[DFT (PBEsol)] monoclinic H₄FeO₂Br₂ in No. 12, spins parallel: largest spin moment on one atom = 3.502 μB
[HSE06 hybrid DFT] rhombohedral BaNiS₂O₈ in No. 148, on the lattice of BaNiSe2O8: largest spin moment on one atom = 1.795 μB, median energy of the optical transitions = 15.26 eV